{"compound": "W–Bi pair (neutral atoms, isolated)", "system": "lowest electronic state found, relative to the separate atoms", "method": "scalar-relativistic Hartree-Fock", "remark": "not checked against measurements; lacks spin-orbit coupling, which matters here", "energy relative to the separated atoms at R = 2 Å [eV]": 6.842, "energy relative to the separated atoms at R = 2.2 Å [eV]": 2.590, "energy relative to the separated atoms at R = 2.4 Å [eV]": 0.676}
{"compound": "Si vacancy near the interface of SiO2 on 4H-SiC(11-20)", "system": "2.3 Å into the 4H-SiC from interface 1", "method": "TASK", "remark": "one site in one model; the defect moves or rebonds away from this site; the same calculation in HSE06 missed its lab check", "+2/+1 CTL referenced to the 4H-SiC VBM [eV]": 0.84, "-1/-2 CTL referenced to the 4H-SiC VBM [eV]": 1.37}
{"compound": "otherwise H-passivated Si(001) 2×1 strained +1.5% in plane", "system": "reaction Cl* + H* → HCl(g) (recombinative desorption; both atoms leave one Si atom) with both atoms from the first of two neighbouring top atoms that aren't dimerised (SiH-Cl and SiH-H), 2.44 nm² cell", "method": "rev-vdW-DF2//r²SCAN+rVV10", "remark": "r2SCAN+rVV10 missed its lab check on barriers", "forward activation energy [eV]": 2.46, "Ea,rev (from adsorbed products) [eV]": 0.45}
{"compound": "ferroelectric orthorhombic HfO2", "system": "O_i, charge -1, spin 1/2, about C1 symmetry, nucleus: O with 3 Hf at 2.03 to 2.18 Å, 2.37 Å from the atom with the most spin", "method": "DFT-HSE06", "remark": "this charge is never the stable one; the electron may be partly the host's own", "local p-channel spin population (PAW-sphere projection) [electrons]": 0.014}
{"compound": "a-InGaZnO (In:Ga:Zn = 5:1:6)", "system": "O atom (bonded to 2 In and 2 Zn; 3.24 Å from the defect) at an O vacancy holding one H (charge +1; as H on metal; the missing O was bonded to 2 In and 2 Zn; nearest metals Zn at 1.9 Å, In at 2.0 Å, In at 2.2 Å, Zn at 2.4 Å and Zn at 3.0 Å)", "method": "DFT-r2SCAN", "remark": "such values missed their lab check; a learned potential made the glass", "¹⁷O quadrupole coupling C_Q (eQV_zz/h) [MHz]": 3.00, "ηQ": 0.28}
{"compound": "the reaction CH3NH* → CH2NH* + H* on Co/Si-terminated CoSi(100)", "method": "harmonic transition-state theory on rev-vdW-DF2", "remark": "this method missed its lab check on barriers", "log10(k1/s⁻¹), forward step, T = 200 °C": 4.8, "log10(k1/s⁻¹), forward step, T = 300 °C": 6.2, "log10(k1/s⁻¹), forward step, T = 400 °C": 7.1, "log10(k_rev/s⁻¹) at 300 °C, per site at unit coverages": 8.5}
{"compound": "Gd-Ta co-doped m-HfO2 (P21/c), 6.25 cat% Gd and 6.25 cat% Ta", "system": "stress-free, one quasi-random Hf28Gd2Ta2O64 cell", "method": "DFT (LDA)", "remark": "not checked against measurements", "energy difference from the polar Pca2_1 phase, E − E(Pca2_1) [meV per formula unit]": -39.7}
{"compound": "Si0.5Ge0.5(100), with OH on each dimer's Si and H on its Ge, on alternate sides of the row", "system": "etch step (*Ge)(*GeH)(*Si)Si(OH) + HF(g) → (*Ge)(*Si)SiF(OH) + *GeH2 (HF breaking the Si-Ge dimer bond), at the Si that starts bonded to O at 1.66, Si at 2.36, Ge at 2.40 and Ge at 2.46 Å, whose 2.46 Å bond breaks, 1.22 nm² cell", "method": "r²SCAN+rVV10", "remark": "not checked against measurements; one random arrangement of the alloy", "E_ads of the reactant (negative if bound) [eV]": -0.67, "reaction energy ΔEr (product relative to isolated reactants) [eV]": -1.52}
{"compound": "SiF4(ads) on NbSi2(10-12) with Si termination", "method": "detailed balance with unit sticking on rev-vdW-DF2", "remark": "this method missed its lab check on binding energies", "log₁₀ of the desorption rate coefficient in s⁻¹ at 200 °C": 12.9, "log₁₀ of the desorption rate coefficient in s⁻¹ at 300 °C": 13.2, "log₁₀ of the desorption rate coefficient in s⁻¹ at 400 °C": 13.3}
{"compound": "Al/Rh-terminated RhAl(110) with adsorbed Rh(C2H4)(PF3)2", "method": "r²SCAN+rVV10//rev-vdW-DF2", "remark": "the same calculation in rev-vdW-DF2 missed its lab check", "energy of formation from Rh(s), CH4(g), HF(g), PH3(g) and H2(g) [eV]": -4.02}
{"compound": "the aqueous equilibrium C7H6N2 ⇌ C7H5N2⁻ + H⁺", "system": "ligand, in any protonation state: benzimidazole", "method": "r²SCAN-D4/SMD//B3LYP-D4 with no outer waters and a literature proton hydration energy", "remark": "the same calculation in ωB97M-V/SMD missed its lab check; the method's mean absolute error on like measurements is 3.4 log units", "−log₁₀ Ka (T = 25 °C)": 16.5}
{"compound": "D022 Al3Hf", "space_group": "I4/mmm, no. 139", "system": "D022 structure", "method": "r²SCAN with spin–orbit coupling", "remark": "not checked against measurements", "(ρ₀λ)_a, constant mean free path [×10⁻¹⁶ Ω m²]": 15.0, "ρ₀λ product along c (constant mean free path approximation) [×10⁻¹⁶ Ω m²]": 16.1, "(ρ₀λ)_avg, average over transport directions, constant mean free path [×10⁻¹⁶ Ω m²]": 15.4}